Computed values

InGa2AlAs4 [P-4m2], -3.6% uniaxial strain along [100]
functional: PBEsol
frequency of the lowest Γ-point optical mode (negative values denote imaginary frequencies): 47.87 cm-1

α-plumbous oxide
functional: PBE+D3(BJ)
me*: 0.31 mₑ

Cr₂SbTe [P6̄m2], (0001) in-plane biaxial strain of +2.4%
functional: HSE06
calculated band gap Eg: 0.00 eV

1T-HfS2 [P-3m1], -1.5% biaxial strain in the (0001) plane
functional: optB88-vdW
atomic volume: 21.8 Å³ per atom

intermetallic VMn₂Hf [Fm3̄m]
functional: r2SCAN
remark: doubtful
bulk modulus: 73 GPa

gallium aluminum nitride (Ga₅AlN₆) [R3], -1% uniaxial deformation along [0001]
functional: r2SCAN
atomic volume: 11.2 Å³ per atom

titanium yttrium aluminum oxide (TiYAl₂O₆) [P3̄m1], shear strain of +6.75% between the [11̄00] and [0001] directions
functional: PBE
spin polarisation in the vicinity of the Fermi level: 100 %
maximum local spin moment: 0.870 Bohr magnetons
elastic strain energy: 19.38 meV per atom
σ_shear: 8.210 GPa

potassium lanthanum tin oxide (KLaSn₂O₆) [P4/mmm], at 10 GPa
functional: mBJ+SOC
calculated min. direct gap: 4.163 eV

HfB2 [P6/mmm], on the lattice of TiB2
functional: PBE
average nearest-neighbor distance: 1.961 Å
mean Hf-site bond distance (CN = 12): 2.380 Å

CsGeI2Br [P4/mmm]
functional: HSE06@PBE
calculated min. direct gap: 1.051 eV

zinc tin oxide (ZnSnO₂) [P4mm]
functional: LDA
hole eff. mass (directional harmonic avg.): 1.049 mₑ

SrLaCu10 [P6/mmm]
functional: PBE
mass per unit volume: 7.365 g/cc
average nearest-neighbor distance: 2.622 Å
lattice parameter along the a axis: 5.236 Å
c lattice constant: 8.187 Å
mean La-site bond distance (CN = 18): 3.221 Å

cobalt zinc oxide (CoZnO₂) [P3m1], ordered, space group P3m1, 17% unlike pairs
functional: rigid-ion Morse (force field)
atomic volume: 11.8 Å³ per atom

sodium magnesium phosphide (NaMgP) [P4/nmm]
functional: HSE06
calculated min. direct gap: 2.453 eV

YScO3 [R-3c]
functional: r2SCAN
frequency of the lowest Γ-point optical mode (negative values denote imaginary frequencies): -172.6 cm-1

C15 ScAl₂ [Fd3̄m]
functional: PBEsol
atomic volume: 17.8 Å³ per atom